Computed values

Crystal, Space group, System, Functional, Computed smallest direct gap [eV]
BaHBrCl, Pm, "+1% biaxial strain parallel to (001), zero out-of-plane strain", DFT-PBEsol, 5.004